| Crystal | Symmetry | Functional | 3p orbital population per K atom (occupied states) | DOS-weighted average of E − E_VBM over occupied K 3p states [eV] | 6s orbital population per Pb atom (occupied states) | DOS-weighted average of E − E_VBM over occupied Pb 6s states [eV] | 6p orbital population per Pb atom (occupied states) | 5d orbital population per Ce atom (occupied states) |
|---|---|---|---|---|---|---|---|---|
| KPb2CeBr8 | P2/m, no. 10 | r²SCAN+U | 6.0 | -12.70 | 2.0 | -7.10 | 1.3 | 1.6 |